Relaxed structures from a DFT study of an N vacancy near the interface of Si3N4 on the polar faces of GaN

They can include metastable forms and reference structures, such as a clean host or a free molecule. Learned potentials proposed many of the starting structures, and made any amorphous part.

A periodic cell (Ga75H21N145Si50, net moment 1 μB), relaxed in HSE06:
291
Lattice="11.4786 0 0 -0.4415 11.4701 0 -0.2932 -0.2245 23.9293" pbc="T T T"
H 7.206 10.355 0.03
N 10.156 1.248 0.431
N 0.051 6.598 0.508
N 9.125 4.377 0.573
N 5.909 5.082 0.727
N 3.286 5.69 0.708
N 6.971 1.992 0.804
N 3.818 2.677 0.846
N 2.198 8.827 0.8
N 10.532 9.621 0.769
N 4.297 11.098 0.782
N 1.684 0.406 0.877
N 0.814 3.592 0.869
N 8.287 7.367 0.881
N 5.271 8.118 0.981
N 7.413 10.434 1.014
Ga 8.731 2.494 1.214
Ga 1.825 6.989 1.244
Ga 0.396 1.672 1.337
Ga 7.755 5.554 1.276
Ga 10.127 7.821 1.319
Ga 9.235 10.99 1.289
Ga 6.515 0.297 1.45
Ga 5.674 3.209 1.365
Ga 10.904 4.851 1.361
Ga 0.833 10.149 1.376
Ga 3.369 0.876 1.476
Ga 2.605 4.03 1.502
Ga 3.916 9.376 1.515
Ga 7.03 8.651 1.57
Ga 4.827 6.385 1.694
N 8.788 2.501 3.246
N 1.733 7.042 3.245
N 0.356 1.737 3.324
N 5.642 3.271 3.349
N 10.947 4.822 3.293
N 7.837 5.544 3.266
N 10.107 7.832 3.282
N 9.222 10.936 3.282
N 6.525 0.199 3.403
N 3.467 0.949 3.419
N 2.577 4.025 3.409
N 3.906 9.372 3.428
N 0.814 10.095 3.35
N 4.791 6.341 3.543
N 7.006 8.619 3.472
Ga 7.006 2.003 3.941
Ga 9.181 4.275 3.93
Ga 1.671 0.436 3.978
Ga 10.085 1.239 3.974
Ga 3.906 2.732 4.034
Ga 0.784 3.506 3.975
Ga 6.123 5.011 4.035
Ga -0.045 6.585 3.958
Ga 8.345 7.308 3.977
Ga 2.121 8.837 3.998
Ga 10.52 9.636 3.959
Ga 7.462 10.44 4.006
Ga 2.996 5.799 4.061
Ga 5.242 8.139 4.119
Ga 4.34 11.169 4.072
N 10.086 1.223 5.939
N 6.998 1.988 5.918
N 0.805 3.509 5.931
N 9.204 4.28 5.894
N -0.059 6.579 5.913
N 8.338 7.332 5.927
N 2.125 8.857 5.948
N 10.52 9.641 5.918
N 1.68 0.449 5.95
N 3.895 2.745 5.977
N 6.116 5.029 5.966
N 3.008 5.802 5.985
N 5.228 8.107 6.029
N 7.452 10.416 5.955
N 4.338 11.159 6.007
Ga 6.558 0.21 6.602
Ga 3.437 0.963 6.623
Ga 0.371 1.728 6.609
Ga 8.757 2.496 6.568
Ga 5.67 3.238 6.599
Ga 2.563 4.012 6.615
Ga 10.97 4.788 6.564
Ga 7.886 5.55 6.565
Ga 4.786 6.299 6.612
Ga 1.694 7.085 6.609
Ga 10.099 7.867 6.575
Ga 7.018 8.626 6.584
Ga 3.881 9.375 6.626
Ga 0.8 10.141 6.606
Ga 9.214 10.911 6.604
N 8.753 2.497 8.523
N 5.661 3.234 8.543
N 10.985 4.79 8.519
N 7.876 5.563 8.496
N 1.705 7.086 8.538
N 10.102 7.897 8.528
N 6.999 8.627 8.522
N 6.544 0.194 8.56
N 3.441 0.964 8.572
N 0.382 1.729 8.579
N 2.57 4.015 8.562
N 4.783 6.286 8.551
N 3.882 9.357 8.557
N 0.808 10.141 8.574
N 9.21 10.906 8.563
Ga 9.202 4.298 9.123
Ga -0.067 6.597 9.139
Ga 8.332 7.351 9.124
Ga 5.231 8.083 9.142
Ga 10.081 1.226 9.186
Ga 6.99 1.978 9.191
Ga 3.892 2.746 9.224
Ga 0.823 3.513 9.239
Ga 6.125 5.014 9.163
Ga 3.006 5.799 9.206
Ga 2.123 8.858 9.227
Ga 7.44 10.399 9.196
Ga 4.316 11.142 9.186
Ga 1.698 0.438 9.269
Ga 10.539 9.672 9.278
N 9.195 4.336 11.045
N 8.337 7.372 11.036
N 10.059 1.239 11.125
N 6.136 4.98 11.109
N 2.997 5.805 11.147
N -0.073 6.632 11.055
N 5.242 8.046 11.073
N 4.279 11.091 11.119
N 1.707 0.421 11.235
N 6.991 1.961 11.156
N 3.893 2.754 11.172
N 0.824 3.528 11.232
N 2.137 8.829 11.175
N 7.422 10.395 11.164
N 10.544 9.735 11.31
Ga 6.471 0.16 11.738
Ga 8.773 2.561 11.697
Ga 10.954 4.864 11.656
Ga 7.867 5.617 11.721
Ga 4.793 6.252 11.707
Ga 10.079 7.893 11.744
Ga 6.993 8.583 11.71
Ga 3.923 9.278 11.748
Ga 0.35 1.705 11.835
Ga 5.662 3.213 11.783
Ga 1.659 7.051 11.823
Ga 3.473 0.956 11.866
Ga 2.605 4.052 11.928
Ga 9.122 10.999 11.871
Ga 0.922 10.106 12.003
H 3.659 1.09 13.438
H 0.228 1.496 13.38
N 8.967 2.943 13.545
N 6.12 0.043 13.577
N 10.791 5.196 13.584
N 8.076 5.755 13.636
N 5.02 6.104 13.596
N 9.968 7.809 13.638
N 6.974 8.274 13.596
N 1.368 7.141 13.742
N 4.047 8.682 13.727
N 2.966 4.285 13.797
N 9.034 -0.004 13.94
N 5.594 3.137 13.882
N 1.563 9.828 13.935
H -0.013 4.539 14.002
H 6.564 3.402 14.084
Si 9.158 4.563 14.084
H 4.247 9.612 14.121
Si 8.377 7.399 14.166
Si 5.482 7.614 14.196
Si -0.248 6.833 14.279
H 0.5 2.648 14.445
Si 4.564 4.657 14.364
Si 2.367 8.347 14.47
H 9.338 10.972 14.487
Si 5.657 1.365 14.632
Si 6.974 11.185 14.648
Si 8.872 1.714 14.716
N 0.586 3.402 15.127
Si 0.907 10.596 15.246
N 7.303 1.385 15.314
Si 2.201 3.924 15.275
N 1.556 0.795 15.546
N 10.676 10.65 15.635
N 9.228 4.297 15.746
N 4.697 0.509 15.931
N 10.143 1.831 15.908
N 3.4 2.761 15.851
N 5.668 7.669 15.901
N 8.425 7.811 15.875
N -0.446 6.747 16.023
N 6.604 10.19 15.962
Si 10.659 3.454 16.147
N 4.713 4.863 16.087
N 2.792 8.062 16.142
Si -0.071 0.782 16.288
Si 3.058 1.203 16.301
H 9.029 5.05 16.39
N 1.957 5.277 16.39
Si 7.016 8.584 16.461
Si 9.726 7.49 16.946
Si 4.35 7.956 16.891
N 1.244 9.973 16.865
Si 4.572 3.378 16.991
Si 5.282 10.896 16.962
Si 0.5 5.763 17.144
H 6.482 2.109 17.157
Si 3.448 5.419 17.208
Si -0.407 10.134 17.247
N 4.215 9.609 17.504
N -0.349 4.194 17.589
Si 2.493 9.171 17.59
N 5.732 2.422 17.771
N 10.234 8.876 17.914
N -0.134 0.25 17.981
N 2.645 1.361 17.956
H 6.758 5.783 17.979
N 9.3 6.33 18.147
N 3.997 6.755 18.091
N 6.802 0.145 18.235
N 3.512 4.023 18.185
N 7.043 8.759 18.171
H 2.054 0.642 18.343
H 9.004 2.102 18.328
N 0.527 6.788 18.557
Si 7.329 10.36 18.905
Si 2.816 2.729 18.979
Si 10.172 3.871 19.022
Si 7.849 5.772 18.965
N 9.72 2.16 19.052
Si 5.807 1.357 19.244
N 2.08 8.872 19.325
Si 10.393 0.623 19.39
Si 10.521 6.469 19.372
N 8.5 4.273 19.457
N 8.967 10.651 19.492
Si 10.092 9.275 19.619
Si 6.486 8.085 19.733
Si 4.177 6.343 19.835
Si 1.51 7.314 19.914
N 4.984 -0.121 20.005
N 4.119 2.281 20.035
N 1.482 3.042 20.046
N 11.027 4.947 20.07
N 2.465 5.932 20.241
N 5.194 5.11 20.263
N 7.47 6.817 20.305
N 9.884 7.756 20.313
N 4.851 7.978 20.256
N 6.656 9.713 20.349
N 2.182 0.353 20.512
N 6.471 2.504 20.533
Si 1.217 4.686 20.617
N -0.028 9.902 20.56
Si 1.727 10.084 20.581
Si 3.826 0.761 20.805
Si 8.003 3.206 20.75
Si 5.052 3.575 20.81
Si 4.778 9.712 20.814
N 10.994 0.948 21.077
Si 1.14 1.602 21.05
H -0.409 10.683 21.101
Si 8.681 7.336 21.462
H 0.098 8.24 21.547
N 0.659 7.391 21.566
N 3.111 9.857 21.711
Si 7.265 10.026 21.941
N 8.394 0.193 22.19
N 0.859 4.839 22.342
N 9.551 5.976 22.323
Si 9.8 1.285 22.419
N 4.204 3.679 22.41
N 8.202 8.68 22.364
N 5.525 10.101 22.434
H 7.589 0.742 22.505
N 4.107 0.932 22.485
N 1.641 2.209 22.588
N 10.311 3.014 22.582
Si -0.17 6.208 22.602
H 4.559 6.309 22.644
Si 9.056 4.276 22.676
Si 4.045 10.799 22.951
Si 3.346 2.319 23.053
Si 0.463 3.356 23.071
Si 4.329 5.067 23.389
H 1.983 8.671 23.711
H 10.162 9.381 23.68
H 7.954 7.402 23.812
H 4.992 7.856 23.892

A periodic cell (Ga75H21N145Si50, net moment 1 μB), relaxed in HSE06:
291
Lattice="11.4786 0 0 -0.4415 11.4701 0 -0.2932 -0.2245 23.9293" pbc="T T T"
H 7.338 10.35 0.061
N 0.036 6.596 0.517
N 9.117 4.386 0.6
N 5.891 5.077 0.743
N 3.271 5.692 0.705
N 6.947 1.998 0.839
N 3.785 2.685 0.827
N 2.174 8.836 0.822
N 10.5 9.632 0.84
N 4.284 11.103 0.782
N 1.661 0.421 0.91
N 10.076 1.255 0.918
N 0.784 3.576 0.858
N 8.268 7.368 0.903
N 5.25 8.117 0.994
N 7.41 10.428 1.062
Ga 8.716 2.461 1.318
Ga 7.75 5.551 1.306
Ga 1.801 6.998 1.262
Ga 10.11 7.828 1.346
Ga 0.337 1.649 1.429
Ga 5.65 3.199 1.392
Ga 10.887 4.832 1.385
Ga 0.802 10.168 1.411
Ga 6.516 0.295 1.47
Ga 3.345 0.881 1.491
Ga 2.563 4.024 1.5
Ga 3.897 9.383 1.526
Ga 9.22 11.006 1.461
Ga 7.011 8.652 1.595
Ga 4.811 6.386 1.712
N 10.933 4.812 3.317
N 7.821 5.547 3.291
N 1.719 7.038 3.26
N 10.095 7.821 3.311
N 6.514 0.193 3.43
N 3.461 0.948 3.434
N 0.373 1.739 3.427
N 8.734 2.524 3.365
N 5.614 3.27 3.372
N 2.559 4.026 3.41
N 3.893 9.371 3.441
N 0.8 10.094 3.388
N 9.197 10.894 3.432
N 6.985 8.611 3.498
N 4.774 6.337 3.558
Ga 1.669 0.433 4.021
Ga 10.068 1.243 3.991
Ga 6.976 2 3.989
Ga 0.776 3.505 4.017
Ga 9.163 4.281 3.977
Ga -0.059 6.574 3.975
Ga 8.33 7.309 3.999
Ga 2.109 8.836 4.014
Ga 10.515 9.618 4.018
Ga 3.883 2.732 4.05
Ga 6.108 5.006 4.053
Ga 2.982 5.793 4.071
Ga 5.225 8.134 4.136
Ga 7.437 10.427 4.065
Ga 4.331 11.168 4.088
N 9.198 4.286 5.939
N -0.065 6.573 5.933
N 1.681 0.438 5.992
N 10.078 1.222 5.979
N 6.977 1.98 5.963
N 3.882 2.741 5.996
N 0.801 3.513 5.97
N 6.107 5.023 5.985
N 3.002 5.794 5.997
N 8.33 7.329 5.951
N 5.219 8.099 6.046
N 2.122 8.849 5.967
N 10.523 9.626 5.971
N 7.432 10.407 6.008
N 4.327 11.153 6.026
Ga 6.543 0.203 6.632
Ga 3.432 0.958 6.645
Ga 0.364 1.723 6.624
Ga 8.748 2.491 6.583
Ga 5.655 3.235 6.619
Ga 2.557 4.008 6.637
Ga 10.966 4.786 6.591
Ga 7.876 5.55 6.585
Ga 4.777 6.293 6.622
Ga 1.69 7.077 6.618
Ga 10.094 7.856 6.599
Ga 7.008 8.616 6.607
Ga 3.875 9.369 6.638
Ga 0.801 10.132 6.633
Ga 9.208 10.908 6.618
N 8.749 2.491 8.543
N 10.986 4.784 8.545
N 7.871 5.558 8.516
N 1.706 7.075 8.55
N 6.998 8.615 8.544
N 6.538 0.185 8.587
N 3.443 0.959 8.596
N 0.385 1.723 8.601
N 5.655 3.23 8.565
N 2.572 4.008 8.584
N 4.781 6.278 8.564
N 10.102 7.885 8.551
N 3.883 9.35 8.571
N 0.813 10.133 8.6
N 9.209 10.898 8.582
Ga 9.2 4.292 9.129
Ga 8.332 7.341 9.138
Ga 5.232 8.074 9.149
Ga 10.081 1.22 9.19
Ga 6.987 1.971 9.198
Ga 3.891 2.739 9.241
Ga 6.123 5.007 9.172
Ga 3.006 5.791 9.215
Ga -0.065 6.588 9.151
Ga 2.127 8.845 9.229
Ga 7.44 10.39 9.201
Ga 4.313 11.134 9.201
Ga 1.699 0.434 9.281
Ga 0.825 3.505 9.252
Ga 10.539 9.664 9.283
N 8.345 7.361 11.05
N 10.066 1.232 11.132
N 9.199 4.332 11.051
N 6.143 4.971 11.119
N -0.066 6.623 11.067
N 5.251 8.036 11.08
N 4.281 11.081 11.136
N 6.992 1.951 11.164
N 3.898 2.745 11.191
N 3.005 5.795 11.158
N 2.147 8.811 11.173
N 7.428 10.386 11.169
N 1.715 0.417 11.253
N 0.833 3.522 11.25
N 10.553 9.726 11.316
Ga 6.478 0.148 11.737
Ga 8.776 2.553 11.683
Ga 10.958 4.854 11.656
Ga 7.874 5.607 11.726
Ga 4.801 6.244 11.706
Ga 10.088 7.886 11.744
Ga 7.003 8.577 11.708
Ga 3.93 9.266 11.744
Ga 0.354 1.699 11.843
Ga 5.67 3.204 11.781
Ga 1.666 7.039 11.82
Ga 3.482 0.947 11.882
Ga 2.615 4.045 11.936
Ga 9.13 10.989 11.862
Ga 0.934 10.093 11.981
H 0.223 1.508 13.389
H 3.696 1.097 13.454
N 8.956 2.938 13.528
N 6.138 0.031 13.581
N 10.797 5.183 13.587
N 8.086 5.745 13.645
N 5.046 6.095 13.594
N 9.983 7.797 13.639
N 6.996 8.273 13.597
N 1.384 7.116 13.746
N 4.075 8.658 13.721
N 3 4.276 13.811
N 9.046 -0.021 13.919
N 5.621 3.13 13.896
N 1.634 9.805 13.886
H 0.002 4.531 13.997
H 6.596 3.393 14.079
Si 9.165 4.547 14.083
H 4.265 9.593 14.108
Si 8.393 7.388 14.16
Si 5.507 7.605 14.185
Si -0.236 6.819 14.272
H 0.548 2.673 14.417
Si 4.601 4.652 14.361
Si 2.397 8.32 14.449
H 9.368 10.959 14.447
Si 5.694 1.361 14.624
Si 6.997 11.169 14.642
Si 8.895 1.697 14.681
N 0.631 3.403 15.127
Si 0.982 10.581 15.182
N 7.336 1.371 15.313
Si 2.234 3.937 15.286
N 1.632 0.783 15.481
N 10.742 10.624 15.514
N 9.243 4.263 15.745
N 10.205 1.814 15.813
N 4.724 0.531 15.929
N 3.43 2.804 15.911
N 5.686 7.665 15.893
N 8.437 7.796 15.869
N -0.427 6.739 16.017
N 6.623 10.184 15.966
Si 10.692 3.437 16.131
N 4.765 4.884 16.089
N 2.816 8.04 16.127
Si -0.014 0.76 16.163
Si 3.093 1.221 16.286
H 9.059 5.027 16.382
N 1.997 5.268 16.428
Si 7.032 8.573 16.453
N 1.272 9.948 16.803
Si 9.735 7.467 16.933
Si 4.371 7.986 16.864
Si 5.296 10.905 16.95
Si 4.649 3.404 16.998
Si 0.517 5.769 17.142
Si -0.387 10.099 17.138
H 6.52 2.089 17.157
Si 3.5 5.449 17.189
N 4.217 9.622 17.488
N -0.319 4.222 17.554
Si 2.499 9.162 17.573
N -0.074 0.216 17.833
N 5.785 2.43 17.776
N 2.642 1.408 17.928
N 10.248 8.874 17.863
H 6.764 5.716 17.988
H 8.953 2.167 18.082
N 9.292 6.308 18.138
N 4.014 6.793 18.076
N 6.8 0.145 18.224
N 7.041 8.741 18.165
H 2.067 0.688 18.338
N 3.644 4.087 18.253
N 0.51 6.796 18.558
N 9.751 2.174 18.71
Si 7.331 10.357 18.877
Si 2.846 2.761 18.96
Si 10.165 3.866 18.95
Si 7.86 5.728 18.969
Si 10.401 0.662 19.126
Si 5.822 1.351 19.245
N 2.064 8.883 19.311
Si 10.503 6.463 19.372
N 8.975 10.688 19.372
N 8.512 4.235 19.481
Si 10.085 9.298 19.565
Si 6.497 8.079 19.73
Si 4.094 6.435 19.796
Si 1.459 7.345 19.918
N 4.992 -0.113 19.988
N 4.114 2.261 20.021
N 1.525 3.101 20.003
N 11.013 4.931 20.039
N 5.096 5.056 20.101
N 2.445 5.981 20.247
N 7.434 6.766 20.312
N 9.839 7.778 20.271
N 4.857 7.977 20.268
N 6.672 9.711 20.334
N 2.17 0.369 20.465
N 6.452 2.526 20.547
N -0.053 9.933 20.531
Si 1.191 4.704 20.618
Si 1.705 10.106 20.559
N 10.976 1.085 20.749
Si 3.812 0.733 20.8
Si 8.022 3.165 20.792
Si 5.023 3.499 20.836
Si 4.79 9.738 20.816
Si 1.125 1.644 20.95
H -0.448 10.728 21.037
Si 8.669 7.338 21.462
N 0.609 7.396 21.556
H 0.037 8.237 21.551
Si 9.542 1.603 21.663
N 3.112 9.896 21.679
Si 7.284 10.061 21.928
N 8.452 0.216 22.13
N 0.82 4.819 22.337
N 9.533 5.986 22.322
N 8.177 8.681 22.347
N 4.185 3.691 22.394
N 5.53 10.135 22.416
N 4.092 0.943 22.471
N 1.604 2.198 22.523
H 7.693 0.734 22.587
N 10.265 2.981 22.553
Si -0.195 6.2 22.624
H 4.584 6.26 22.618
Si 9.025 4.28 22.721
Si 3.301 2.313 23.04
Si 4.049 10.818 22.96
Si 0.41 3.309 23.063
Si 4.312 5.056 23.426
H 1.947 8.687 23.734
H 7.937 7.395 23.834
H 10.101 9.454 23.755
H 4.982 7.857 23.905

A periodic cell (Ga75H21N145Si50, charge -1), relaxed in HSE06:
291
Lattice="11.4786 0 0 -0.4415 11.4701 0 -0.2932 -0.2245 23.9293" pbc="T T T"
H 7.316 10.345 0.061
N 0.037 6.592 0.52
N 9.114 4.387 0.599
N 5.883 5.075 0.74
N 3.259 5.685 0.722
N 3.776 2.675 0.837
N 2.17 8.831 0.824
N 10.494 9.627 0.84
N 4.282 11.1 0.782
N 1.655 0.415 0.925
N 10.072 1.253 0.936
N 6.942 1.999 0.852
N 0.777 3.571 0.861
N 8.263 7.366 0.899
N 5.245 8.113 0.998
N 7.403 10.424 1.061
Ga 8.712 2.465 1.309
Ga 7.739 5.548 1.293
Ga 1.802 6.988 1.259
Ga 10.108 7.82 1.337
Ga 0.335 1.65 1.426
Ga 5.637 3.201 1.38
Ga 10.883 4.831 1.379
Ga 0.797 10.159 1.407
Ga 6.508 0.292 1.465
Ga 3.345 0.875 1.487
Ga 2.558 4.018 1.5
Ga 3.893 9.381 1.521
Ga 9.212 11.001 1.454
Ga 7.005 8.649 1.591
Ga 4.802 6.378 1.706
N 10.93 4.809 3.317
N 7.816 5.546 3.288
N 1.715 7.036 3.264
N 10.091 7.817 3.308
N 6.51 0.189 3.431
N 3.457 0.943 3.437
N 0.369 1.736 3.43
N 8.729 2.524 3.366
N 5.607 3.269 3.371
N 2.553 4.022 3.415
N 3.888 9.368 3.441
N 0.795 10.088 3.389
N 9.192 10.889 3.431
N 6.981 8.608 3.497
N 4.77 6.334 3.557
Ga 1.665 0.429 4.015
Ga 10.063 1.24 3.982
Ga 6.971 1.999 3.981
Ga 3.878 2.728 4.046
Ga 0.771 3.503 4.015
Ga 9.158 4.281 3.972
Ga 6.104 5.004 4.047
Ga -0.063 6.571 3.971
Ga 8.326 7.305 3.994
Ga 2.105 8.831 4.012
Ga 10.509 9.613 4.014
Ga 2.978 5.79 4.068
Ga 5.22 8.13 4.13
Ga 7.432 10.424 4.061
Ga 4.327 11.164 4.086
N 9.195 4.285 5.937
N -0.069 6.571 5.933
N 8.326 7.327 5.949
N 1.677 0.435 5.991
N 10.074 1.219 5.976
N 6.973 1.978 5.96
N 3.878 2.738 5.996
N 0.797 3.511 5.971
N 6.104 5.022 5.983
N 2.998 5.792 5.997
N 5.216 8.097 6.044
N 2.119 8.846 5.966
N 10.519 9.623 5.97
N 7.428 10.404 6.007
N 4.324 11.15 6.026
Ga 6.54 0.202 6.629
Ga 3.429 0.955 6.642
Ga 0.36 1.72 6.62
Ga 8.744 2.489 6.578
Ga 5.652 3.233 6.615
Ga 2.554 4.005 6.635
Ga 10.962 4.785 6.589
Ga 7.872 5.547 6.583
Ga 4.774 6.291 6.62
Ga 1.686 7.075 6.616
Ga 10.09 7.853 6.598
Ga 7.004 8.614 6.604
Ga 3.872 9.367 6.636
Ga 0.797 10.129 6.631
Ga 9.205 10.906 6.615
N 8.746 2.49 8.54
N 10.983 4.782 8.543
N 7.868 5.557 8.514
N 1.703 7.074 8.548
N 6.995 8.614 8.542
N 6.536 0.184 8.585
N 3.44 0.957 8.593
N 0.381 1.721 8.598
N 5.653 3.229 8.561
N 2.569 4.007 8.582
N 4.779 6.277 8.561
N 10.099 7.883 8.551
N 3.881 9.348 8.569
N 0.81 10.13 8.598
N 9.207 10.896 8.581
Ga 9.197 4.291 9.129
Ga 8.329 7.34 9.139
Ga 5.229 8.073 9.15
Ga 10.078 1.218 9.189
Ga 6.985 1.971 9.197
Ga 3.889 2.737 9.238
Ga 6.12 5.006 9.173
Ga 3.004 5.79 9.213
Ga -0.067 6.587 9.152
Ga 2.125 8.844 9.231
Ga 7.437 10.389 9.203
Ga 4.31 11.132 9.201
Ga 1.696 0.431 9.28
Ga 0.822 3.503 9.25
Ga 10.536 9.663 9.286
N 9.198 4.332 11.049
N 8.342 7.36 11.049
N 10.062 1.231 11.128
N 6.141 4.97 11.118
N -0.067 6.622 11.066
N 5.25 8.036 11.079
N 4.28 11.079 11.134
N 1.711 0.412 11.248
N 6.99 1.951 11.159
N 3.897 2.743 11.185
N 0.83 3.519 11.246
N 3.004 5.796 11.153
N 2.148 8.81 11.173
N 7.425 10.385 11.169
N 10.551 9.725 11.316
Ga 6.476 0.15 11.739
Ga 8.774 2.554 11.684
Ga 10.957 4.853 11.66
Ga 7.872 5.606 11.732
Ga 4.8 6.245 11.71
Ga 10.086 7.884 11.747
Ga 7.001 8.575 11.713
Ga 0.352 1.696 11.84
Ga 5.667 3.203 11.787
Ga 1.666 7.038 11.825
Ga 3.929 9.265 11.753
Ga 3.478 0.945 11.88
Ga 2.614 4.044 11.933
Ga 9.127 10.99 11.87
Ga 0.935 10.089 11.989
H 3.674 1.087 13.447
H 0.218 1.497 13.383
N 8.959 2.94 13.525
N 6.137 0.038 13.579
N 10.8 5.183 13.588
N 8.09 5.745 13.648
N 5.049 6.098 13.592
N 9.983 7.797 13.638
N 6.997 8.27 13.598
N 1.384 7.119 13.745
N 4.078 8.659 13.724
N 2.996 4.291 13.793
N 9.046 -0.021 13.917
N 5.621 3.132 13.883
N 1.636 9.799 13.886
H 0.003 4.53 14.003
H 6.595 3.396 14.071
Si 9.169 4.548 14.087
H 4.266 9.591 14.12
Si 8.394 7.39 14.168
Si 5.509 7.605 14.197
Si -0.235 6.821 14.278
H 0.549 2.66 14.421
Si 4.594 4.655 14.361
H 9.365 10.958 14.449
Si 2.402 8.315 14.461
Si 5.69 1.365 14.633
Si 6.994 11.175 14.643
Si 8.897 1.701 14.682
N 0.631 3.4 15.119
Si 0.981 10.572 15.185
N 7.338 1.376 15.307
Si 2.237 3.938 15.274
N 1.627 0.774 15.472
N 10.74 10.616 15.515
N 9.247 4.259 15.747
N 10.21 1.812 15.807
N 3.438 2.774 15.841
N 4.726 0.517 15.924
N 5.69 7.665 15.9
N 8.438 7.8 15.873
N -0.431 6.744 16.016
N 6.624 10.187 15.961
Si 10.699 3.434 16.135
N 4.748 4.877 16.079
N 2.826 8.038 16.133
Si -0.012 0.754 16.16
Si 3.093 1.212 16.275
H 9.057 5.017 16.389
N 1.992 5.29 16.386
Si 7.034 8.58 16.461
N 1.276 9.94 16.801
Si 9.735 7.469 16.943
Si 4.377 7.959 16.892
Si 4.61 3.392 16.982
Si 5.298 10.902 16.96
Si 0.528 5.773 17.134
Si -0.382 10.098 17.142
H 6.509 2.106 17.158
Si 3.483 5.435 17.202
N 4.224 9.613 17.49
N -0.31 4.228 17.551
Si 2.508 9.159 17.578
N -0.069 0.218 17.828
N 5.764 2.439 17.767
N 2.651 1.387 17.919
N 10.253 8.877 17.867
H 6.77 5.743 18.007
H 8.938 2.18 18.111
N 9.304 6.313 18.148
N 4.023 6.767 18.098
N 6.798 0.157 18.224
N 3.554 4.04 18.172
N 7.048 8.761 18.165
H 2.087 0.657 18.324
N 0.534 6.798 18.55
N 9.764 2.187 18.701
Si 7.337 10.375 18.878
Si 2.847 2.749 18.953
Si 10.173 3.88 18.954
Si 7.859 5.746 18.995
Si 10.409 0.671 19.124
Si 5.808 1.381 19.254
N 2.073 8.886 19.313
Si 10.528 6.472 19.371
N 8.987 10.698 19.369
N 8.521 4.248 19.486
Si 10.104 9.308 19.572
Si 6.506 8.099 19.739
Si 4.184 6.364 19.85
Si 1.505 7.328 19.914
N 4.993 -0.108 19.997
N 4.131 2.282 20.015
N 1.529 3.088 20.009
N 11.033 4.937 20.04
N 2.468 5.958 20.248
N 5.188 5.126 20.285
N 7.483 6.823 20.309
N 9.885 7.788 20.281
N 4.869 8.002 20.258
N 6.689 9.733 20.337
N 2.185 0.372 20.47
N 6.455 2.529 20.548
N -0.038 9.946 20.536
Si 1.219 4.7 20.617
Si 1.723 10.108 20.566
N 10.981 1.09 20.748
Si 3.826 0.765 20.797
Si 8.012 3.177 20.787
Si 5.043 3.585 20.818
Si 4.795 9.737 20.813
Si 1.132 1.641 20.953
H -0.43 10.747 21.034
Si 8.697 7.365 21.46
H 0.07 8.233 21.549
Si 9.542 1.618 21.649
N 0.641 7.391 21.562
N 3.116 9.879 21.695
Si 7.297 10.077 21.929
N 8.456 0.236 22.131
N 0.828 4.813 22.34
N 9.546 5.997 22.323
N 4.161 3.681 22.406
N 8.213 8.711 22.353
N 5.541 10.141 22.422
H 7.675 0.759 22.541
N 4.088 0.941 22.478
N 1.594 2.183 22.536
N 10.263 2.985 22.556
Si -0.181 6.198 22.614
Si 9.025 4.289 22.709
H 4.532 6.304 22.664
Si 3.297 2.315 23.041
Si 4.049 10.816 22.95
Si 0.409 3.305 23.061
Si 4.298 5.059 23.403
H 1.945 8.68 23.735
H 7.934 7.395 23.829
H 10.087 9.445 23.754
H 4.973 7.846 23.91
